DFT results

r²SCAN gives the L12 Al3Sc Σ5 (210)[001] symmetric tilt boundary with Mg replacing Al (solute coverage 0.89 atoms/nm²) (remark: not checked against measurements) a segregation energy from the same sort of site in bulk Al3Sc (negative if bound) at the most stable site of -0.19 eV.